{"compound": "orthorhombic ZnSiO₃", "space_group": "Pnma", "method": "PBE", "remark": "doubtful: it includes the strain energy of another functional's geometry", "energy difference ΔE with respect to the Cm phase [meV/atom]": -48.05}
{"compound": "IrO2", "space_group": "Pa-3", "system": "+2% biaxial strain in the (111) plane, other dimensions held", "method": "PBE", "remark": "doubtful", "near-Fermi-level density of states (DOS, window half-width ≈ 0.4 eV) [states/eV per atom]": 0.634}